According to PBE, L21 LuAu2In has a crystal density of 13.63 g/cm^3, a decomposition energy ΔE_d (compound minus competing phases) of 2 meV atom⁻¹, a cohesive energy of 3.81 eV/atom and a density of states at the Fermi level of 0.43 per eV per atom.
According to PBE, SrHBr (space group P4/nmm, No. 129) has a magnetization M of 0.00 μ_B/atom.